Relaxed structures from a DFT study of S on P's site at the perfect screw dislocation in InP (F-43m)

They can include metastable forms and reference structures, such as a clean host or a free molecule. Learned potentials proposed many of the starting structures, and made any amorphous part.

The defect in the dipole's cell (In288P287S, charge +1), relaxed in r2SCAN:
576
Lattice="22.1075 -20.4519 2.0873 21.4886 20.4519 -2.0897 0 0 16.707" pbc="T T T"
In 31.329 10.639 -1.033
P 14.401 9.722 -0.79
P 28.91 9.823 -0.812
In 14.394 7.165 -0.708
P 19.252 6.379 -0.551
P 26.501 6.438 -0.641
P 21.651 9.809 -0.571
In 16.807 10.589 -0.627
In 24.06 10.679 -0.624
P 16.809 13.147 -0.574
In 26.464 14.105 -0.64
In 21.657 7.253 -0.544
P 24.052 13.236 -0.533
In 19.213 14.025 -0.489
P 19.189 16.579 -0.308
In 21.588 17.466 -0.303
In 42.363 0.422 0.041
P 21.487 20.013 -0.005
P 39.973 -0.472 0.052
In 35.226 0.35 0.137
In 6.018 0.496 0.113
S 32.927 -0.732 0.321
P 26.77 -3.782 0.389
In 14.697 -3.074 0.408
P 5.916 3.035 0.418
In 29.175 -2.895 0.45
In 37.438 3.77 0.462
P 35.02 2.877 0.623
P 12.347 -4.047 0.737
In 8.325 3.846 0.679
In 12.287 -6.564 0.816
P 8.33 6.413 0.783
P 31.651 -7.224 0.872
In 32.566 7.205 0.892
P 10.755 9.769 1.025
P 32.554 9.767 1.016
In 30.149 3.767 1.123
In 10.747 7.203 1.133
P 9.841 -7.255 1.182
P 30.161 6.343 1.16
In 34.072 -6.471 1.299
In 13.187 10.545 1.282
In 27.698 10.695 1.299
P 13.228 2.89 1.374
P 15.615 6.339 1.419
P 25.283 9.839 1.449
P 27.7 13.257 1.409
P 34.068 -3.91 1.458
P 11.145 -0.614 1.52
P 27.742 3.023 1.538
P 22.873 6.412 1.549
In 18.024 7.204 1.523
In 25.279 7.283 1.452
P 18.019 9.762 1.478
In 20.427 10.635 1.522
In 15.602 13.974 1.519
In 7.338 -2.879 1.569
In 15.624 3.78 1.573
P 20.416 13.192 1.599
In 22.823 14.066 1.576
P 4.941 -3.788 1.653
In 36.472 -3.069 1.733
P 20.491 2.97 1.713
In 22.887 3.859 1.683
In 27.863 0.49 1.795
P 22.786 16.619 1.77
P 25.465 -0.403 1.99
In 13.454 0.382 1.996
In 20.583 0.426 2.034
P 18.195 -0.465 2.097
In 2.38 0.456 2.094
P 36.396 -0.524 2.194
P 7.229 -0.358 2.18
In 38.79 0.39 2.182
P 20.808 -17.482 2.412
In 23.212 -16.597 2.417
P 23.122 -3.823 2.378
In 18.279 -3.014 2.377
In 25.524 -2.941 2.427
P 15.882 -3.895 2.521
P 38.67 2.934 2.516
In 4.72 3.877 2.524
P 23.186 -14.041 2.565
In 18.344 -13.25 2.607
In 25.595 -13.173 2.644
In 20.746 -9.816 2.612
P 20.74 -7.257 2.554
In 23.147 -6.381 2.561
P 15.93 -14.123 2.712
P 18.337 -10.691 2.666
P 25.596 -10.61 2.67
P 28.016 -7.173 2.721
In 15.894 -6.45 2.662
P 30.465 -3.744 2.698
In 11.035 -3.02 2.696
In 28.004 -9.737 2.814
P 9.551 3.122 2.839
In 33.848 3.77 2.815
In 13.488 -9.864 2.879
P 13.49 -7.309 2.918
In 30.439 -6.331 2.908
P 33.79 6.332 2.939
In 9.478 0.586 3.092
In 31.335 10.658 3.137
In 8.629 -6.333 3.314
P 31.378 3.087 3.27
P 11.985 6.342 3.273
In 28.928 7.238 3.275
P 28.922 9.804 3.342
P 35.313 -7.358 3.37
In 11.986 3.771 3.39
P 14.391 9.744 3.418
P 8.662 -3.76 3.519
P 26.509 6.425 3.521
In 14.397 7.183 3.486
In 26.46 14.096 3.528
In 32.837 -3.097 3.565
In 26.509 3.875 3.638
P 19.241 6.36 3.627
In 21.646 7.24 3.634
P 21.646 9.797 3.606
In 16.804 10.594 3.561
In 24.054 10.67 3.55
P 16.798 13.153 3.624
P 24.05 13.226 3.64
P 16.848 2.922 3.709
In 19.203 14.029 3.701
P 37.707 -3.924 3.788
In 3.7 -2.95 3.79
P 24.115 3.002 3.775
In 19.255 3.803 3.775
In 40.099 -3.025 3.892
P 19.167 16.584 3.895
In 21.568 17.472 3.891
P 28.93 -0.425 4.035
In 24.21 0.457 4.045
In 31.13 0.73 4.011
P 21.828 -0.44 4.112
In 16.888 0.384 4.122
P 14.452 -0.488 4.242
P 40.043 -0.478 4.205
P 3.524 -0.416 4.178
In 42.423 0.422 4.209
P 21.465 20.016 4.217
In 35.325 0.407 4.35
In 5.899 0.455 4.256
In 21.897 -2.985 4.441
P 24.426 -17.449 4.487
In 19.591 -16.637 4.526
P 19.501 -3.871 4.47
In 19.525 -6.425 4.638
P 26.742 -3.789 4.576
In 14.631 -3.033 4.582
P 5.942 3.018 4.598
P 19.563 -14.082 4.681
P 26.805 -14.019 4.739
In 21.971 -13.206 4.661
P 21.961 -10.648 4.704
In 24.371 -9.779 4.745
P 17.12 -7.3 4.734
P 24.362 -7.219 4.672
In 29.158 -2.961 4.699
In 37.464 3.793 4.656
In 14.722 -13.277 4.835
In 17.125 -9.855 4.767
In 26.771 -6.354 4.775
P 33.032 -0.679 4.837
In 29.213 -13.171 4.925
P 14.718 -10.726 4.925
P 29.212 -10.613 4.92
P 12.192 -3.781 4.885
P 35.053 2.911 4.853
In 8.326 3.964 4.901
P 31.642 -7.251 5.047
In 12.231 -6.374 4.984
P 8.317 6.497 4.975
In 32.568 7.219 5.071
In 31.635 -9.815 5.157
P 10.754 9.791 5.206
P 32.553 9.78 5.186
In 10.756 7.227 5.308
P 9.835 -7.227 5.358
In 34.089 -6.583 5.445
In 30.087 3.907 5.448
P 30.134 6.441 5.371
In 13.173 10.592 5.491
In 27.692 10.68 5.453
P 34.146 -4.059 5.555
P 13.211 2.827 5.587
P 15.61 6.314 5.601
In 25.282 7.269 5.621
P 25.28 9.825 5.618
P 27.684 13.238 5.579
In 7.362 -2.923 5.72
P 27.702 3.028 5.74
P 22.876 6.401 5.719
In 18.019 7.192 5.702
P 18.022 9.752 5.656
In 20.43 10.63 5.699
In 15.578 13.989 5.712
P 4.949 -3.803 5.823
In 15.611 3.748 5.764
P 20.425 13.188 5.774
In 22.832 14.068 5.751
In 36.503 -3.088 5.885
P 20.494 2.965 5.881
In 22.892 3.848 5.855
P 22.802 16.623 5.941
In 9.452 0.552 6.045
In 27.696 0.49 6.089
P 18.199 -0.479 6.185
P 25.336 -0.417 6.194
In 20.583 0.417 6.154
P 36.573 -0.549 6.311
P 7.112 -0.417 6.309
In 38.907 0.398 6.34
In 2.371 0.454 6.322
In 13.349 0.344 6.429
In 18.268 -3.023 6.532
P 20.814 -17.484 6.587
In 23.214 -16.602 6.59
P 23.102 -3.833 6.564
In 25.498 -2.951 6.619
P 23.189 -14.047 6.741
P 20.732 -7.26 6.739
In 23.138 -6.389 6.745
P 15.873 -3.907 6.651
P 38.695 2.93 6.693
In 4.717 3.876 6.678
In 18.348 -13.24 6.788
In 25.595 -13.177 6.823
P 25.585 -10.62 6.847
In 20.745 -9.816 6.794
In 15.893 -6.461 6.82
P 15.937 -14.107 6.903
P 18.335 -10.684 6.851
P 27.986 -7.212 6.894
P 30.419 -3.825 6.877
In 13.486 -9.859 7.016
In 27.997 -9.772 6.987
P 13.48 -7.304 7.014
P 9.541 2.988 6.97
In 33.742 3.78 7.014
In 30.404 -6.387 7.084
In 11.04 -3.129 7.127
P 32.979 -0.67 7.07
P 33.773 6.345 7.121
In 31.327 10.648 7.317
P 11.971 6.343 7.445
In 8.608 -6.357 7.501
In 32.841 -3.186 7.536
P 31.326 2.966 7.459
In 11.94 3.776 7.542
In 28.887 7.307 7.477
P 28.901 9.851 7.525
P 35.271 -7.3 7.609
P 11.146 -0.613 7.609
P 14.397 9.734 7.588
P 8.613 -3.799 7.73
P 26.492 6.431 7.705
In 14.391 7.173 7.658
In 16.807 10.593 7.736
In 24.067 10.673 7.724
In 26.469 14.1 7.704
In 26.491 3.879 7.847
P 19.258 6.372 7.803
In 21.664 7.245 7.809
P 21.658 9.801 7.781
P 16.802 13.151 7.795
P 24.058 13.23 7.816
P 16.887 2.931 7.89
In 19.207 14.025 7.871
P 37.652 -3.909 8.004
In 3.717 -2.938 7.96
P 24.094 3.003 7.964
In 19.282 3.82 7.95
In 40.05 -3.02 8.089
P 19.173 16.579 8.058
In 21.574 17.464 8.058
P 28.861 -0.439 8.184
In 24.117 0.457 8.248
P 21.738 -0.441 8.301
In 35.157 0.33 8.273
In 17.102 0.403 8.289
P 14.77 -0.533 8.39
P 3.614 -0.4 8.367
In 42.355 0.415 8.427
In 31.186 0.551 8.437
P 21.468 20.007 8.381
P 39.963 -0.479 8.459
In 6.016 0.498 8.474
P 19.47 -3.867 8.646
In 21.869 -2.985 8.62
P 24.421 -17.447 8.668
In 19.605 -16.63 8.705
In 21.976 -13.209 8.836
In 19.507 -6.422 8.818
P 26.722 -3.812 8.753
In 14.699 -3.073 8.759
In 29.119 -2.932 8.847
P 5.918 3.038 8.776
In 37.414 3.758 8.806
P 19.569 -14.079 8.856
P 26.808 -14.018 8.919
P 21.962 -10.653 8.881
In 17.109 -9.848 8.948
In 24.37 -9.786 8.925
P 17.099 -7.29 8.915
P 24.356 -7.229 8.851
In 14.703 -13.255 9.015
In 26.763 -6.367 8.953
P 35.006 2.84 8.976
In 8.327 3.851 9.035
In 29.21 -13.148 9.138
P 14.691 -10.693 9.101
P 29.215 -10.593 9.111
P 12.349 -4.044 9.089
P 8.333 6.42 9.14
P 31.63 -7.223 9.232
In 12.289 -6.561 9.169
In 31.642 -9.793 9.345
In 32.558 7.24 9.252
P 10.755 9.784 9.382
P 32.556 9.797 9.37
P 9.842 -7.248 9.531
In 30.112 3.965 9.545
P 30.117 6.496 9.535
In 10.751 7.215 9.488
In 34.02 -6.373 9.643
In 13.17 10.613 9.634
P 13.232 2.891 9.728
In 27.697 10.706 9.651
P 33.954 -3.778 9.794
P 15.622 6.337 9.772
In 25.282 7.285 9.807
P 18.028 9.76 9.831
P 25.286 9.84 9.8
P 27.702 13.265 9.76
In 7.342 -2.879 9.921
P 11.151 -0.612 9.872
P 27.734 3.02 9.908
In 15.629 3.777 9.927
P 22.878 6.408 9.904
In 18.031 7.201 9.877
In 20.435 10.631 9.874
P 20.424 13.187 9.949
In 15.58 14.015 9.867
In 22.831 14.061 9.927
P 4.947 -3.792 10.002
In 22.889 3.854 10.047
In 36.394 -3.025 10.07
P 20.493 2.966 10.071
P 22.792 16.613 10.118
In 27.661 0.458 10.242
In 13.462 0.382 10.349
P 25.299 -0.42 10.366
In 20.574 0.423 10.394
P 18.189 -0.469 10.453
P 36.166 -0.492 10.495
P 7.236 -0.358 10.534
In 38.624 0.376 10.527
In 2.364 0.453 10.463
P 23.09 -3.84 10.735
In 18.279 -3.016 10.732
P 20.81 -17.487 10.771
In 23.212 -16.6 10.774
In 25.484 -2.949 10.789
P 23.185 -14.045 10.921
P 20.727 -7.267 10.91
In 23.133 -6.393 10.92
P 15.882 -3.893 10.875
P 38.645 2.924 10.86
In 4.719 3.879 10.881
In 18.337 -13.257 10.96
In 25.593 -13.177 11.001
P 18.33 -10.699 11.02
P 25.591 -10.616 11.026
In 20.739 -9.825 10.968
In 15.896 -6.446 11.017
P 30.413 -3.76 11.046
In 11.04 -3.017 11.05
P 15.923 -14.132 11.062
P 27.998 -7.182 11.077
In 33.778 3.791 11.145
In 13.492 -9.852 11.235
In 27.998 -9.743 11.17
P 9.554 3.124 11.193
P 13.492 -7.299 11.273
In 30.414 -6.333 11.27
In 31.25 0.6 11.279
P 33.791 6.354 11.283
In 9.485 0.588 11.444
In 31.338 10.675 11.498
P 31.339 3.132 11.591
P 11.988 6.347 11.624
P 35.274 -7.271 11.72
In 8.633 -6.329 11.667
In 11.989 3.775 11.742
In 28.905 7.305 11.671
P 14.392 9.76 11.747
P 28.914 9.858 11.715
In 14.398 7.196 11.827
P 8.667 -3.757 11.871
In 32.718 -2.935 11.937
P 26.502 6.443 11.884
In 16.805 10.608 11.904
In 24.061 10.669 11.906
In 26.466 14.093 11.885
In 26.515 3.888 11.989
P 19.248 6.358 11.981
In 21.653 7.239 11.989
P 21.653 9.796 11.959
P 16.797 13.168 11.957
P 24.055 13.224 11.993
In 19.205 14.035 12.042
P 37.652 -3.878 12.13
In 3.705 -2.956 12.14
P 16.853 2.919 12.063
P 24.117 3.012 12.144
In 19.259 3.802 12.133
In 40.057 -3.012 12.241
P 19.166 16.591 12.224
In 21.569 17.471 12.231
P 29.001 -0.325 12.311
In 24.163 0.468 12.447
P 3.532 -0.421 12.53
P 21.796 -0.441 12.491
In 16.893 0.383 12.482
P 21.452 20.017 12.54
P 14.456 -0.486 12.598
P 39.923 -0.466 12.557
In 42.335 0.417 12.565
In 5.904 0.455 12.608
In 35.016 0.357 12.738
P 24.424 -17.451 12.846
P 19.495 -3.872 12.83
In 21.889 -2.986 12.804
In 19.571 -16.65 12.874
P 26.732 -3.779 12.928
In 14.635 -3.03 12.938
P 19.555 -14.092 13.033
In 21.964 -13.212 13.015
P 24.365 -7.216 13.028
In 19.523 -6.425 12.996
In 29.111 -2.835 12.984
P 5.944 3.018 12.952
In 37.437 3.779 12.991
P 26.807 -14.016 13.095
P 21.96 -10.652 13.058
In 17.127 -9.853 13.122
In 24.37 -9.777 13.101
P 17.12 -7.299 13.089
In 26.774 -6.34 13.133
P 32.628 -0.534 13.055
In 14.72 -13.272 13.184
P 12.195 -3.774 13.24
P 35.029 2.904 13.155
In 29.215 -13.162 13.281
P 14.721 -10.721 13.277
P 29.22 -10.602 13.275
In 12.235 -6.366 13.34
In 8.327 3.965 13.254
P 8.32 6.499 13.328
P 31.651 -7.225 13.398
In 32.566 7.226 13.418
In 31.641 -9.791 13.514
P 32.558 9.785 13.541
P 10.758 9.796 13.556
P 9.838 -7.213 13.716
In 30.128 3.906 13.721
P 30.137 6.451 13.724
In 10.758 7.231 13.659
In 34.072 -6.457 13.808
In 13.178 10.599 13.82
In 27.692 10.689 13.836
P 34.083 -3.901 13.926
P 13.211 2.827 13.939
P 15.611 6.315 13.941
P 27.683 13.245 13.947
In 18.019 7.196 14.049
In 25.282 7.279 13.984
P 18.022 9.757 13.998
P 25.279 9.834 13.982
In 20.43 10.634 14.047
In 7.366 -2.924 14.072
P 27.734 3.053 14.084
In 15.611 3.749 14.113
P 22.876 6.409 14.082
P 20.426 13.192 14.117
In 15.59 13.998 14.051
In 22.834 14.069 14.1
P 4.955 -3.806 14.175
In 36.473 -3.045 14.25
P 20.497 2.969 14.244
In 22.894 3.856 14.216
P 22.805 16.625 14.284
In 27.764 0.507 14.38
In 9.456 0.551 14.395
P 25.391 -0.394 14.549
In 20.582 0.422 14.538
P 18.199 -0.476 14.553
P 36.376 -0.508 14.698
P 7.118 -0.418 14.659
In 38.766 0.392 14.703
In 2.362 0.454 14.66
In 13.349 0.344 14.783
P 20.795 -17.487 14.939
In 23.201 -16.606 14.943
P 23.112 -3.824 14.923
In 18.269 -3.019 14.892
P 15.874 -3.905 15.008
In 25.508 -2.929 14.972
P 38.67 2.933 15.04
In 4.714 3.876 15.028
P 23.187 -14.048 15.094
In 18.342 -13.246 15.139
In 20.746 -9.815 15.148
P 20.738 -7.256 15.094
In 23.145 -6.381 15.1
In 25.595 -13.17 15.176
P 18.337 -10.688 15.205
P 25.595 -10.609 15.2
P 28.018 -7.182 15.245
In 15.895 -6.458 15.175
P 30.479 -3.754 15.192
P 15.931 -14.116 15.25
In 28.009 -9.749 15.34
P 9.541 2.987 15.321
In 33.81 3.788 15.297
In 13.49 -9.856 15.369
P 13.482 -7.301 15.369
In 30.438 -6.329 15.432
In 31.415 0.352 15.356
In 11.04 -3.129 15.483
P 33.786 6.345 15.465
P 31.413 2.906 15.679
P 11.971 6.34 15.795
In 28.915 7.27 15.846
P 35.287 -7.293 15.923
In 8.609 -6.354 15.861
In 11.939 3.774 15.893
In 32.87 -3.115 16.02
P 11.146 -0.613 15.964
P 8.613 -3.797 16.087
P 16.882 2.935 16.243
In 26.501 3.889 16.163
P 37.675 -3.897 16.33
In 3.72 -2.938 16.308
P 24.11 3.006 16.32
In 19.276 3.827 16.304
In 40.074 -3.016 16.427
P 29.126 -0.392 16.42
In 17.095 0.407 16.649
In 24.182 0.46 16.615
P 14.766 -0.533 16.747
P 3.616 -0.4 16.702
P 21.787 -0.428 16.666
P 24.416 -17.448 17.018
P 19.482 -3.859 17.003
In 21.882 -2.975 16.977
In 19.587 -16.635 17.057
P 19.565 -14.082 17.209
In 21.973 -13.206 17.188
P 21.969 -10.648 17.233
P 24.379 -7.213 17.202
In 19.513 -6.416 17.171
P 26.807 -14.017 17.27
In 17.114 -9.845 17.301
In 24.379 -9.774 17.277
P 17.105 -7.286 17.268
In 26.791 -6.345 17.301
In 14.713 -13.252 17.363
In 29.209 -13.148 17.489
P 14.697 -10.691 17.453
P 29.217 -10.591 17.462
In 31.643 -9.794 17.694
